Computed values

We ran RPBE//rev-vdW-DF2 on the dissociation of adsorbed IrHCl2 into adsorbed IrCl2 and H on Ir(111) (remark: this method puts whole depositions too far uphill; a bond is so stretched that an adsorbate may be little more than its pieces) and found that its Δ_rE for separately adsorbed species is 0.14 eV.
We ran r2SCAN + Boltzmann transport with a constant mean free path on Ti4P3 (I-43d) (r2SCAN structure) (remark: not checked against measurements) and found that its transverse orbital magnetoresistance ratio averaged over three axes for field times mean free path of 100 T nm is 1.8 %, its transverse orbital magnetoresistance ratio averaged over three axes for field times mean free path of 1000 T nm is 37 %, its longitudinal orbital MR (three-axis average, field × mean free path = 100 T nm) is 1.0 % and its longitudinal orbital MR (three-axis average, field × mean free path = 1000 T nm) is 23 %.
When the gas-phase dissociation SeO2Cl2⁻ → SeO2Cl + Cl⁻ is calculated with ωB97M-V//ωB97X-D3(BJ) (remark: not checked against measurements), the D(0 K) is 2.01 eV.
We ran LDA on SrHfO3 (perovskite) ((111) film at +2% biaxial strain, space group P21/c, pseudocubic axes a ≤ b ≤ c, single domain at 0 K and fixed strain) (remark: not checked against measurements) and found that its avg. static dielectric constant κ is 31.1, its static out-of-plane permittivity is 27.7, its static relative permittivity along the a axis is 29.8, its static dielectric constant along b is 29.8 and its static dielectric constant along c is 33.8.
When C trapped at a vacancy of Si in Ni3Si (Pm-3m) (C next to 4 Ni, including the vacancy's formation, C taken from CH4 with release of H2, removed Si referred to the pure element) is calculated with r²SCAN (remark: not checked against measurements), the solution energy E_sol excluding zero-point energy is 5.74 eV and the E_sol (with ZPE) is 5.16 eV.
We ran optB88-vdW//rev-vdW-DF2 on Ti(N(CH3)2)2 adsorbed on N/Ti-terminated TiN(100) (remark: the same calculation in rev-vdW-DF2 missed its lab check) and found that its formation energy (reference phases: Ti(s), CH4(g), NH3(g), H2(g)) is 1.40 eV.
When gaseous WO(NH2) (name: amidooxotungsten) is calculated with PBE0-D3(BJ)//ωB97X-D3(BJ) (remark: not checked against measurements; a ground state's spin is unsure), the adiabatic IE is 7.67 eV, the adiabatic electron affinity is 1.08 eV and the first VDE of the corresponding monoanion is 1.15 eV.
We ran ωB97X-D3(BJ) on gaseous Mo(NMe2)2⁻ (quartet, anion of: bis(dimethylamido)molybdenum) and found that its distance between the central Mo atom and a coordinating N atom is 2.015 Å and its θ(N–Mo–N) is 159 deg.
When a silicon dopant on a carbon site in TaC (Fm-3m) is calculated with PBEsol on r2SCAN geometries (remark: not checked against measurements), the dissolution energy of Si with bulk Si and diamond as reference states is 3.81 eV.
When a surface Si atom (bonded to 3 Si, and to Zr of the adsorbate; 0.2 Å below the adsorbate-free surface's top heavy atom; one of 2 alike) beside intact adsorbed ZrCl4 on Si(100)-p(2×2) (clean, buckled dimers) (coverage 0.85 per nm²) is calculated with r2SCAN on r2SCAN+rVV10 geometries (remark: partly dissociated, with a bond stretched by over 18%; at best metastable, as a reacted form is lower), the ground-state Bader charge of Si is -0.17 e, the atoms-in-molecules (AIM) charge on Si with the core vacancy present and its charge counted is -1.28 e and the max–min spread in initial-state Si 2p3/2 chemical shifts among like atoms is 0.05 eV.
When w-GaN with 18.8% Ge and 6.25% compensating vacancies on the cation sublattice (stress-free, one quasi-random Ga36Ge9N48 cell) is calculated with r²SCAN (remark: the same calculation in r2SCAN+rVV10 missed its lab check), the basal-plane high-frequency permittivity ε_∞,11, 3 ∥ c is 5.35 and the ion-clamped dielectric constant parallel to c is 5.48.
We ran r2SCAN+rVV10 on wurtzite GaN with Sr on 4.17% of the cation sites and Zr on 4.17% of the cation sites (stress-free, one quasi-random Ga44Sr2Zr2N48 cell, single domain) and found that its e33^clamped-ion is -0.87 C/m2, its e33, ionic part is 1.85 C/m2 and its clamped-ion component C33 of the elastic tensor is 424 GPa.